DFT results

AuLi<sub>3</sub>Cl<sub>4</sub> [R3m]; DFT-HSE06; heat of formation: -1.46 eV/atom
In<sub>2</sub>ZnCu<sub>2</sub>Se<sub>5</sub> [Cm]; DFT-r2SCAN; heat of formation: -0.60 eV/atom
CuAsN2 [I-42d]; DFT (LDA) (remark: doubtful: it includes the strain energy of another functional's geometry); heat of formation: 0.25 eV/atom
Al<sub>6</sub>Ga<sub>2</sub>Fe [P-62m]; DFT-PBEsol; heat of formation: -0.14 eV/atom
NaF<sub>3</sub> [R-3m]; PET-MAD-S 1.6 (machine-learned potential); heat of formation: -1.42 eV/atom
In<sub>2</sub>SrO<sub>4</sub> [Cmcm]; SevenNet-l3i5 (machine-learned potential); heat of formation: -1.94 eV/atom
AgYSrSe<sub>3</sub> [Cmcm]; BEEF-vdW; heat of formation: -1.53 eV/atom
Sn<sub>3</sub>Al<sub>3</sub>Sr<sub>2</sub>BaH<sub>3</sub> [R3]; MACE-MPA-0 (machine-learned potential); heat of formation: -0.47 eV/atom
La2AuSi [Amm2]; DFT-r2SCAN; heat of formation: -0.82 eV/atom
MgSr<sub>5</sub>Se<sub>6</sub> [C2/m]; DFT-r2SCAN; heat of formation: -2.18 eV/atom
Li<sub>3</sub>PTe<sub>4</sub> [P-43m]; DFT-PBEsol; heat of formation: -0.40 eV/atom
ZnHg<sub>2</sub>Cd<sub>3</sub>S<sub>6</sub> [P3m1]; r²SCAN+SOC; heat of formation: -0.64 eV/atom
Er<sub>2</sub>LaNC<sub>2</sub> [P-3m1]; DFT-PBEsol; heat of formation: -0.30 eV/atom
NiZrP [P-6m2]; DFT-r2SCAN; heat of formation: -1.26 eV/atom
ordered In<sub>0.75</sub>Ga<sub>0.25</sub>Te [R3m]; rVV10; heat of formation: -0.29 eV/atom
ordered CdGe<sub>0.5</sub>Si<sub>0.5</sub>Bi<sub>2</sub> [I-4]; PET-MAD-S 1.6 (machine-learned potential); heat of formation: 0.14 eV/atom